Computed values

2H-WSe₂, nearest-neighbor Va_Se–Re_W pair, 2H, expt. lattice, +1 charge state
functional: r²SCAN
remark: such values missed their lab check, which had only other elements
initial-state EB(defective) − EB(pristine) for Se 3d, averaged over 2 atoms 4.1 Å from the defect center: 0.35 eV
initial-state Se 3d core-level binding energy shift relative to the pristine crystal for an atom 4.2 Å from the defect center: 0.49 eV
initial-state EB(defective) − EB(pristine) for W 4f, averaged over 2 atoms 4.2 Å from the defect center: 0.40 eV